Calculated properties

[HSE06] Nd2MgSnO6 (space group P2_1/c, No. 14) (remark: 4f levels left out): calculated smallest direct gap = 6.00 eV
[r2SCAN+rVV10] GeSi2Se6 (space group C2/c, No. 15): net magnetic moment μ = 0.00 μ_B/atom
[HSE06+D3] GaSiTe (space group R-3m, No. 166): net magnetic moment μ = 0.00 μ_B/atom
[r2SCAN, against HSE06's band edges] brookite TiO2 (space group Pbca, No. 61), Cr incorporated on the Ti sublattice: donor level below the CBM = 2.27 eV, acceptor transition level relative to the valence band maximum = 1.89 eV, distance of the deepest charge transition level from the closer band edge = 1.89 eV
[r2SCAN+rVV10] HfVGe (space group P4/nmm): elongation of the Wulff shape = 1.07, equilibrium morphology flatness = 1, Wulff-averaged surface energy = 2.48 J m-2, formation energy of a 5-nanometer particle = -0.399 eV atom⁻¹, sphericity (Wulff construction) = 0.95
[HSE06] ordered CdSn0.5Si0.5N2 (space group Pmn2_1, No. 31): calculated smallest direct gap = 1.39 eV, calculated Eg^SOC = 1.39 eV, ρ = 6.57 g/cm3, decomposition energy (negative if stable) = 217 meV per atom
[r2SCAN+rVV10] HgSbP (space group P3m1, No. 156): shear elastic modulus = 16 GPa, elastic modulus = 43 GPa
[r2SCAN] Li3AgNb8O22(100) (space group P1, No. 1): γ_surf = 0.85 J m-2
[r2SCAN+U] ordered Ba0.5Sr0.5Fe2O4 (space group P-31m, No. 162): net magnetic moment μ = 0.00 μ_B/atom
[band alignment (HSE06, as a correction to r2SCAN+rVV10)] Ta3O6N(010) (space group Cm, No. 8), against: GaAs (remark: a learned potential puts a cut that couldn't be used 0.17 J/m² lower): HSE06 conduction band offset relative to GaAs for the most stable surface = -0.46 eV, hole barrier height Φh from GaAs (HSE06, most stable facet) = 2.19 eV, minimum band offset relative to GaAs (HSE06) = -0.46 eV
[vdW-DF-cx] SrCu (space group P6_3/mmc, No. 194): volume = 30.1 Å^3/atom
[r2SCAN] Hf6Ni7Al16(111) (space group Fm-3m, No. 225), spin-restricted: γ_surf = 1.93 J m-2